Simulation summary

Calculations on [FeF3(H2O)2]⁻ in aqueous solution (trigonal bipyramidal, quintet) with ωB97M-V/SMD//B3LYP-D4 with no outer waters yield a Fe–F Wiberg bond index (min) of 0.21, a greatest Wiberg index W(Fe–F) of 0.28 and a Fe–O(H2O) WBI of 0.12.